Computed values

| compound | symmetry | theory | remark | result |
|---|---|---|---|---|
| GaSe(0001) [P6$_{3}$/mmc]/Sb$_{2}$Te$_{3}$(0001) [R$\bar{3}$m] heterojunction | - | r2SCAN+rVV10 with HSE06 band edges | - | VBO (film − the substrate) -0.650 eV; CBO (film − the substrate) 0.932 eV |
| MoO$_{3}$(100) [Pnma]/SnTe(110) [Fm$\bar{3}$m] interface | - | r2SCAN+rVV10 | - | work per unit area to separate the interface into two free surfaces 0.355 J m⁻²; shortest interatomic distance across the interface 2.37 angstrom; interface dipole (ID) 1.89 eV |
| vertical CH/PtTeS heterostructure of monolayers | - | r2SCAN+rVV10 | unreliable, as it has next to no gap | interlayer binding energy 15.0 meV/Å^2; interlayer distance d 2.70 angstrom; interfacial dipole shift -0.806 eV |
| CaS(100) [Fm$\bar{3}$m]/CaTe(100) [Fm$\bar{3}$m] interface | - | r2SCAN+rVV10 | - | work per unit area to separate the interface into two free surfaces 0.357 J m⁻²; shortest interatomic distance across the interface 2.94 angstrom; interface dipole (ID) -0.194 eV |
| Ag(110) [Fm$\bar{3}$m]/MgAg(110) [Pm$\bar{3}$m] interface | - | r2SCAN+rVV10 | - | work per unit area to separate the interface into two free surfaces 2.02 J m⁻²; shortest interatomic distance across the interface 2.66 angstrom; work function difference (film minus the substrate) 0.0730 eV |
| Si$_{0.25}$Ge$_{0.75}$/Si$_{0.78125}$Ge$_{0.21875}$ heterojunction, coherently strained to (001)-oriented Si | - | HSE06+SOC | - | CBO (second layer − the first layer) -0.208 eV; VBO (first layer − the second layer) 0.556 eV; calculated band gap E$_{g}$ of the first layer 0.608 eV; calculated band gap E$_{g}$ of the second layer 0.956 eV |
| Fm-3m CaS(100) on P-421m BaTe3(001) | - | r2SCAN+rVV10 | - | work per unit area to separate the interface into two free surfaces 0.231 J m⁻²; shortest interatomic distance across the interface 3.31 angstrom; interface dipole (ID) -0.0188 eV |
| CsY2F7 | Cmmm | r2SCAN, harmonic | - | r2SCAN frequency of the lowest optical mode at Γ (negative values denote imaginary frequencies) 51 cm-1; r2SCAN maximum zone-center phonon frequency without the nonanalytic correction 489 cm-1; ω$_{min}$ at cell-doubling q-points (r2SCAN, negative if imaginary) 8 cm-1; r2SCAN most negative phonon frequency (0 if no imaginary modes) 0 cm-1; highest lattice vibrational frequency from the r2SCAN meta-GGA 533 cm-1; average phonon frequency (r2SCAN) 225 cm-1 |
| KNdS$_{2}$(10$\bar{1}$4) [R$\bar{3}$m]/Ca$_{4}$P$_{2}$O(101) [I4/mmm] interface, coincidence cell 2 | - | r2SCAN+rVV10 | - | work per unit area to separate the interface into two free surfaces 0.865 J m⁻²; shortest interatomic distance across the interface 2.73 angstrom; interface dipole (ID) 0.156 eV |
| CoF$_{2}$(100) [P4$_{2}$/mnm]/Cu$_{3}$TaSe$_{4}$(110) [P$\bar{4}$3m] interface | - | r2SCAN+rVV10 | - | work per unit area to separate the interface into two free surfaces 0.610 J m⁻²; shortest interatomic distance across the interface 1.93 angstrom; interface dipole (ID) 0.677 eV |
| Co3Ni | Pm-3m | r2SCAN meta-GGA | - | highest magnetic moment on any atom 1.99 Bohr magnetons; μ_0M_s 1.71 T; absolute DOS spin polarization at E$_{F}$ 67 %; energy change from FM to the most stable non-FM ordering 172 meV per magnetic atom |
| Ca$_{2}$ZnN$_{2}$(001) [I4/mmm]/GaSb(110) [F$\bar{4}$3m] heterojunction | - | r2SCAN+rVV10 with HSE06 band edges | - | VBO (film − the substrate) -0.283 eV; CBO (film − the substrate) 0.702 eV |